Mn2NiMoO6 [R3, no. 146] (at 4 GPa) was studied in SOGGA11, where its magnetic moment equals 0.78 μB per atom. CoRhAs2 [Pmc21, no. 26] was studied in r2SCAN, where its bulk modulus equals 170 GPa. Within r2SCAN+D3(BJ), hexagonal Sb2Te [P-3m1] (+3% uniaxial strain along [11-20]) is found to have a density of states within about 0.2 eV of the Fermi level of 0.072 states/eV per atom, an energy relative to the unstrained cell of 4.586 meV/atom and a uniaxial stress, positive in tension of 1.583 GPa. Mg6Pt2Ag [P-3m1, no. 164] was studied in r2SCAN, where its density equals 6.751 g/cm³, its mean distance to the nearest neighbour equals 2.702 Å, its lattice constant a equals 4.607 Å, its lattice constant c equals 8.617 Å and its mean distance from the Pt site to its 14 nearest neighbours equals 3.019 Å. V2SSe3 [Pmn21] (+1.5% biaxial strain in the (001) plane) was studied in rev-vdW-DF2, where its magnetic moment equals 0.20 μB per atom. C20H17ClN2O4 [P1] (at 4 GPa) was studied in PBEsol0, where its calculated smallest direct gap equals 4.774 eV. Within mBEEF, MnCo4Al2Ga [Pmmm, no. 47] (remark: doubtful) is found to have a magnetic moment of 0.59 μB per atom. Within HSE06, Sc6MgZnO2 [Fm-3m, no. 225] (+1.6% biaxial strain in the (110) plane, other dimensions held) is found to have a calculated band gap of 0.00 eV.